Simulation summary

Calculations on a Zr atom (bonded to 5 O at 1.94 to 2.32 Å; 3.4 Å into the amorphous ZrO2 from the electrode's outer plane) in a stack of a-ZrO2 between two TiN(001) contacts (5.2 extra O/nm²) with PBEsol ΔSCF on r2SCAN geometries (remark: atoms' shifts narrowly missed their lab check; one small model of the interface; a final state screened by an electron from the metal, up to 1 eV under the poorly screened one; the oxide's binding energies are probably too high) yield a Zr 3d chemical shift with respect to ZrF4 vapour (solid's binding energy from the Fermi level, vapour's from the vacuum level) of -9.15 eV.

With HSE06 on r2SCAN geometries, we obtain for an O atom (neighbours Ga at 1.83 Å (which has 3 O), In at 2.17 Å (6 O), In at 2.21 Å (5 O), In at 2.21 Å (6 O); 2.88 Å from the defect) at an O vacancy (charge +1; the missing O was bonded to 1 In, 1 Ga and 1 Zn; nearest metals Zn at 1.7 Å, Ga at 2.1 Å, In at 2.5 Å, Ga at 3.2 Å and Ga at 3.5 Å) in amorphous phase of InGaZnO4 (270 K/ps quench) (remark: a learned potential made the glass; this form is never the stable one in HSE06) a spin-up minus spin-down s-electron count in the atomic PAW sphere of 0.006 electrons and a p-projected spin density integrated over the atomic PAW sphere of 0.059 electrons.

Calculations on B on Si's site next to Mg on Si's site in alpha-quartz SiO2 (space group P3221) (charge -2, spin 1/2, about C1 symmetry, nucleus: O with 1 B at 1.46 Å and 1 Si at 1.59 Å, 2.31 Å from the atom with the most spin) with DD-PBE0 on HSE06 geometries yield a ¹⁷O isotropic hyperfine coupling constant of -6.24 MHz, a ¹⁷O dipolar hyperfine coupling T (A∥ = a_iso + 2T) of -7.80 MHz, a ¹⁷O quadrupole coupling constant of -6.08 MHz and a Voronoi spin population of the atom of 0.038 electrons.

With optB88-vdW//rev-vdW-DF2, we obtain for the reaction CCHCHCO* → CHCHC* + CO* on Ru(10-11) (remark: not checked against measurements) a ΔrE for separately adsorbed species of -0.35 eV.

Calculations on CaZn11 (space group I4_1/amd) (r2SCAN-optimized geometry) with LAK + Boltzmann transport with a constant mean free path (remark: not checked against measurements) yield a Δρ⊥/ρ0 (orbital, averaged over three axes, Bλ = 100 T·nm) of 3.2 %, a Δρ⊥/ρ0 (orbital, averaged over three axes, Bλ = 1000 T·nm) of 56 %, a longitudinal orbital MR (three-axis average, field × mean free path = 100 T nm) of 1.6 % and a longitudinal orbital MR (three-axis average, field × mean free path = 1000 T nm) of 18 %.

With r2SCAN+rVV10, we obtain for one Ir atom on free-standing graphene with a four-atom vacancy (one C plus its three nearest neighbours removed) whose 6 rim atoms each carry one H (remark: this method missed its lab check; a lower state that displaces an atom of the sheet isn't counted) a depth of the deepest binding site below the free-atom energy (positive if bound) of 3.05 eV, an energy relative to bulk Ir at its deepest site of 4.53 eV and an energy change from an adatom on the pristine sheet to the most stable site of -1.86 eV.

With r2SCAN+rVV10, we obtain for Al 2-mer on Si(111) with a complete CH3 termination of one CH3 on every top Si atom (most stable structure that is 3D or stands on the surface) a minimum Al-Al interatomic distance in the cluster of 2.48 angstrom, a nearest-neighbor distance to a surface H atom of 3.00 angstrom, a cluster charge by Bader (QTAIM) partitioning of 0.03 e, a Hirshfeld-partitioned net spin moment on the supported cluster of 1.9 Bohr magnetons and a cluster adhesion energy referenced to the unrelaxed gas-phase cluster in its supported shape (positive means bound) of 0.20 eV.

With HSE06 on r2SCAN geometries, we obtain for a Ga atom (neighbours O at 1.84, 1.84 and 1.86 Å; nearest metal In at 2.87 Å; 1.82 Å from the defect) with the most spin in its sphere at an O vacancy (charge +1; the missing O was bonded to 3 In and 1 Ga; nearest metals Ga at 1.8 Å, In at 2.3 Å, In at 2.6 Å, In at 2.7 Å and In at 3.7 Å) in amorphous In-Ga-Zn oxide (In:Ga:Zn = 3:2:1) (remark: a learned potential made the glass; this form is never the stable one in HSE06) a spin-up minus spin-down s-electron count in the atomic PAW sphere of 0.097 electrons, a p-projected spin density integrated over the atomic PAW sphere of 0.098 electrons and a net spin of d character in the atom's projector augmented-wave sphere of 0.006 electrons.

With r2SCAN+rVV10, we obtain for a surface Ni atom (bonded to 4 Si, and to Cl of the adsorbate; 0.1 Å above the adsorbate-free surface's top heavy atom; one of 2 alike) beside intact adsorbed MoCl5 on pristine NiSi(010) in the Pnma setting with b as the smallest lattice parameter (surface coverage 0.89 nm⁻²) (remark: the thin slab distorts; the surface is metastable, as it has a lower form; partly dissociated, with a bond stretched by over 18%; at best metastable, as a reacted form is lower) a shortest Ni-Si bond distance of 2.24 angstrom, a longest Ni–Si bond length of 2.39 angstrom and a Ni(surface)-Cl(adsorbate) bond distance of 2.38 angstrom.

Calculations on the reaction [C5H7O2]* + Hf(NMe2)4 → NMe2* + [C5H7O2]Hf(NMe2)3* (Hf(NMe2)4 = tetrakis(dimethylamido)hafnium) at a full inhibitor layer of acetylacetone (enol) (bound by Hacac + OH* → C5H7O2* + H2O; 3.3 per nm²) on amorphous HfO2 with 6.7 OH per 100 Å² of surface (at a gas pressure of 10 Pa, in a 1.19 nm² simulation cell) with transition-state theory on optB88-vdW//r2SCAN+rVV10 (remark: not checked against measurements; a product has no bond to the surface, and might desorb; from a constrained structure, not a true saddle; one patch of a glass that a learned potential made; with estimated vibrations) yield a base-10 logarithm of the per-site net rate in s⁻¹ at 150 °C, assuming no competing reactions of -20.8, a base-10 logarithm of the per-site net rate in s⁻¹ at 250 °C, assuming no competing reactions of -18.1 and a base-10 logarithm of the per-site net rate in s⁻¹ at 350 °C, assuming no competing reactions of -16.2.

Calculations on the initial uptake of MoCl5 after the inhibitor trimethylamine (100 Pa; a full layer wherever it stays) on bare Mo(110) versus amorphous Si3N4 with 4.3 NH2 and 4.3 NH per nm² (precursor at 10 Pa) with transition-state theory on rev-vdW-DF2//r2SCAN+rVV10 (no better than guessing on published processes) (remark: this method missed its lab check on sticking probabilities; first steps on ideal surfaces, not a film's selectivity; one patch of a glass that a learned potential made; the limits are for a further step that takes 1 s or no time; the slab has a lower form; this approach missed its lab check on selectivity; uptake on Mo(110) may be too high; uptake on Si3N4 may be too high) yield a lower bound on the orders of magnitude by which uptake is faster on Mo(110) than on Si3N4 at 550 °C of 0.4 and a maximum log10 ratio of uptake rates, Mo(110) over Si3N4, at 550 °C (upper bound) of 1.4.

With LDA, we obtain for Pbca-phase ZrO2:Y (Y on 6.25% of cation sites) with compensating vacancies on 1.56% and further uncompensated vacancies on 3.12% of O sites (cell and ions relaxed to zero stress, single Zr30Y2O61 SQS cell) (remark: not checked against measurements) a relative energy with respect to the ferroelectric Pca2_1 phase of -6.8 meV per formula unit.